Calculated properties

* MgSbO2F (P21/m, monoclinic): r2SCAN+rVV10 smallest first-neighbour distance of magnesium 1.882 angstrom, longest Mg–neighbour distance in the first coordination sphere 2.154 angstrom
* Mg2Cd2STe3 (Cm): r2SCAN smallest first-neighbour distance of magnesium 2.541 angstrom, longest Mg–neighbour distance in the first coordination sphere 2.856 angstrom
* MgFeF6 (R-3), +2.4% biaxial strain in the (0001) plane: r2SCAN smallest first-neighbour distance of magnesium 1.985 angstrom, longest Mg–neighbour distance in the first coordination sphere 1.985 angstrom
* MgPbSn4Se6 (P2/m): r2SCAN smallest first-neighbour distance of magnesium 2.794 angstrom, longest Mg–neighbour distance in the first coordination sphere 2.872 angstrom
* MgCd2ZnSe4 (Pm, monoclinic): r2SCAN smallest first-neighbour distance of magnesium 2.566 angstrom, longest Mg–neighbour distance in the first coordination sphere 2.624 angstrom
* CaMg3Se4 (Cm, monoclinic): r2SCAN smallest first-neighbour distance of magnesium 2.540 angstrom, longest Mg–neighbour distance in the first coordination sphere 2.659 angstrom
* MgGeP2O8 (C2/m, monoclinic): r2SCAN smallest first-neighbour distance of magnesium 1.971 angstrom, longest Mg–neighbour distance in the first coordination sphere 2.218 angstrom
* Mg2AgZn2Hg (C2/m, monoclinic): PBEsol smallest first-neighbour distance of magnesium 3.067 angstrom, longest Mg–neighbour distance in the first coordination sphere 3.304 angstrom
* MgVO2 (C2/m, monoclinic): HSE06 smallest first-neighbour distance of magnesium 2.069 angstrom, longest Mg–neighbour distance in the first coordination sphere 2.103 angstrom